Simulation summary

* double perovskite Ca2MnWO6: r2SCAN+U net magnetization 0.0 μB per atom
* RuSb2O6 (space group P42/mnm): DFT (r2SCAN) ρ$_{calc}$ 6.98 g cm⁻³, energy relative to the most stable decomposition products 92 meV atom⁻¹, energy of cohesion 4.47 eV atom⁻¹, density of states at the Fermi level 0.32 per eV per atom
* CeMnCo$_{4}$ (space group F-43m, #216): DFT (r2SCAN) largest atom-resolved magnetic moment 3.96 μB, volume magnetization μ$_{0M}$ 1.25 T, abs(P(E$_{F}$)) 84 %
* Cu$_{2}$GaAl$_{3}$P$_{2}$Se$_{4}$ (space group C2, #5), light: 638, lifetime: 1, gap: HSE06, bands: semilocal: AMSET (on r2SCAN's bands) electron mobility in the cell 383.8 cm² V⁻¹ s⁻¹, hole mobility in the cell 68.4 cm² V⁻¹ s⁻¹
* V$_{8}$O$_{9}$ (space group R-3c, #167): r2SCAN+U bulk modulus K 175 GPa
* CaCO$_{3}$ (calcium carbonate) (space group P2$_{1}$/c, #14): DFT (r2SCAN) ρ$_{calc}$ 3.41 g cm⁻³, energy relative to the most stable decomposition products 278 meV atom⁻¹, energy of cohesion 5.80 eV atom⁻¹; vs observed: CaCO3 (R-3c): cohesive energy = 2850 kJ/mol (standard enthalpy of atomisation); CaCO3 (hexagonal): density = 2.71 g/cm³ (single crystal)
* YPd4Ga3 (space group R3): DFT (r2SCAN) net magnetization 0.0 μB per atom
* BaLa$_{5}$Ga$_{3}$ (space group P-1, #2): DFT (r2SCAN) (remark: the magnetic order is undecided) largest atom-resolved magnetic moment 0.13 μB, volume magnetization μ$_{0M}$ 0.04 T, abs(P(E$_{F}$)) 5 %
* LaRu$_{2}$As$_{2}$ (space group I4/mmm, #139): DFT (r2SCAN) shear modulus μ 56 GPa, elastic modulus (E) 144 GPa
* InGa$_{2}$Ge$_{3}$ (space group Amm2, #38): DFT (r2SCAN) ρ$_{calc}$ 5.96 g cm⁻³, energy relative to the most stable decomposition products 62 meV atom⁻¹, energy of cohesion 3.22 eV atom⁻¹, density of states at the Fermi level 0.21 per eV per atom
* Re$_{2}$FeB(10-12) (space group P6$_{3}$/mmc, #194): DFT (r2SCAN) work function 4.7 eV
* Y$_{2}$ScBi$_{2}$Te(10-11) (space group P6$_{3}$/mmc, #194): DFT (r2SCAN) E$_{surf}$ 0.8 J/m^2